Simulation summary

At the TASK level, an O vacancy near the interface of amorphous La2O3 on amorphous HfO2 (2.3 Å into the amorphous HfO2 from interface 1, at a site bonded to 3 Hf) (remark: one site in one model; not converged with the cell's size; a lower structure may be missing; the same calculation in HSE06 missed its lab check) shows an E(+2/+1) − E_V, with E_V of amorphous La2O3 of 2.82 eV.
According to DD-RSH-CAM, Ir on Y's site in rhombohedral YOF (R-3m) has a ZPL (e⁻ capture at q = 0) of 4.27 eV, an E_rel (e⁻ capture at q = 0) of 1.31 eV, a mean phonon energy of the q → q − 1 electron-capture transition with q = 0 of 79 meV, a lower limit on the Huang–Rhys factor for electron capture by a center of charge 0 of 16.6, a classical activation energy for non-radiative electron capture by a centre of charge 0 of 1.68 eV and a photoluminescence peak energy for radiative recombination of a conduction-band electron with the defect in charge state 0 of 2.96 eV.
At the HSE06 level, polar orthorhombic (Pca21) Hf0.75Zr0.25O2 with Si on 6.25% of the cation sites (unstressed, disorder represented by a single Hf23Zr7Si2O64 quasirandom cell) (remark: not checked against measurements; uncertain, as one strain is very soft) shows a Hill-averaged bulk modulus of 145 GPa and a modulus of rigidity (Hill average) of 67 GPa.
According to RPBE//rev-vdW-DF2, the reaction Al(C2H5)3* → Al(C2H5)2* + C2H5* on Al/Ni-terminated NiAl(110) precovered with 2.4 dmap per nm² (1.64 nm² cell, dmap: 1-dimethylamino-2-propoxide) (remark: it may split as it lands; the layer has a lower arrangement that the search missed; the saddle has no imaginary mode on a rigid slab; the reactant is unbound in this method, so this means little) has a barrier height from the adsorbed reactant to the transition state of 1.44 eV.
At the r²SCAN level, cubic RuSi (Pm-3m) (constant hydrostatic P = −2 GPa, tension ∥ [100], other σ_ij relaxed, σ and ε referenced to the state under P alone) shows a ρv² of the slowest elastic wave at 5% elongation of 52.0 GPa and a ρv² of the slowest elastic wave at 7.5% elongation of 38.0 GPa.
According to HSE06, Mg on Hf's site next to Ta on Hf's site in HfZrO4 (Pc) (an ordered alloy, in its lowest form at each charge) (remark: its two charges lie on unlike sites or axes; not checked against measurements) has a (1-/2-) CTL above the VBM of 5.00 eV, a d(E_T − E_V)/dp, -1/-2 level of 16 meV/GPa and a d(E_C − E_T)/dp, -1/-2 level of -6 meV/GPa.
At the r2SCAN+rVV10 level, polar orthorhombic HfO2 (space group Pca2_1) with 3.12% of the cations replaced by Si and 3.12% by Ce (unstressed, disorder represented by a single Hf30SiCeO64 quasirandom cell) (remark: not checked against measurements; uncertain, as one strain is very soft) shows a Hill-averaged bulk modulus of 212 GPa and a modulus of rigidity (Hill average) of 108 GPa.
According to DD-r2SCAN, Sb at the Zn position in zinc-blende TeZn (total spin moment of 0 μB in the +1 charge state and 1 μB in the 0 charge state) has a ΔQ (+1/0) of 11.05 amu^½ Å and a maximum atomic displacement between charge states +1 and 0 of 0.84 Å.
At the HSE06 level, a Ge atom (bonded to 1 O at 1.86 Å, 1 Cl at 2.11 Å and 2 Ge at 2.45 to 2.49 Å; bonded to the added Cl; 0.8 Å into the Ge from the interface) at a Ge dangling bond (backed by two Ge and one O) with added Cl (charge 0; 0.1 Å into the amorphous HfO2 from the interface) in a stack of HfO2 film on the Ge(001) substrate (remark: one small model of the interface) shows a ground-state IAO charge of Ge of 0.64 e.
At the r2SCAN+rVV10 level, the reaction Ge-Se + HBr → Ge-Br + H-Se of one molecule with one Ge-Se bond in amorphous phase of GeSe2 (at one 2.51 Å bond picked as typical, with the attacked Ge bonded to 3 Se and 1 Ge, and the leaving Se to 3 Ge at angles of 105° and 111° to the bond, in the product) (remark: a learned potential made the glass) shows a QTAIM charge of the attacked Ge center of 0.82 e, a Bader charge on the leaving Se atom of -0.29 e, a Bader charge of the bromine from the molecule of -0.45 e and a Bader charge on the transferred H atom of 0.04 e.
According to rev-vdW-DF2, CHC adsorbed on Al/Cu-terminated θ-CuAl2(101) has a net atoms-in-molecules (AIM) charge of the adsorbate of -2.50 e, a ΔWF on adsorption, 1.41 nm² per adsorbate of -0.14 eV and an upper end of the adsorbate's harmonic vibrational spectrum of 2964 cm-1.
At the r2SCAN+rVV10 level, one Kr atom in amorphous InGaZnO4 (at one cell's lowest site, centred 2.12 Å from the nearest atom of the undisturbed glass, closest contact Kr to Zn 2.74 Å) (remark: not checked against measurements; a learned potential made the glass; bonds of the glass change) shows an insertion energy (from the gas phase, negative when bound) of 1.03 eV and a ZPE correction to the solution energy of 0.02 eV.
At the r²SCAN level, an added Pt atom in HfB2 (P6/mmm) (having taken the site of one B, which it pushed off) shows a local magnetic moment on Pt of 0 Bohr magnetons, a defect relaxation volume of 30.5 Å^3, a minimum Pt-B distance of 2.05 Å and a minimum Pt-Hf distance of 2.64 Å.
According to HSE06+D3(BJ)//r2SCAN+rVV10, In_4 adsorbed on TMS-functionalized α-cristobalite SiO2(101) (2.4 O-TMS and 2.4 OH groups per nm²) (most stable configuration found, no reaction with the surface) (remark: the same calculation in r2SCAN+rVV10 missed its lab check; an atom lies within the surface; may include a change of the surface itself; includes the cost of raising sunken adatoms to the surface) has a binding energy per atom relative to isolated adatoms (positive = bound) of 0.64 eV.
According to optB88-vdW//rev-vdW-DF2, RuF5* + AlCl3* -> AlCl3F* + RuF4* on Al/Ru-terminated RuAl (110) (remark: the same calculation in rev-vdW-DF2 missed its lab check; the path may rise further; only an estimate, as no saddle converged; further bonds break past the saddle) has an energy barrier measured from the isolated adsorbed reactants of 0.15 eV.
According to rev-vdW-DF2//r2SCAN+rVV10, hydroxyl-terminated bixbyite Y2O3(111) (3.1 bridging OH nm⁻²) with an additional 1.0 HCl nm⁻² adsorbed (simulation cell with a 1.94 nm² cross-section parallel to the surface) (remark: a rebuilt layer, which a real surface needn't reach) has an E_vac(modified) − E_vac(unmodified), each relative to the potential deep in the slab of 0.28 eV.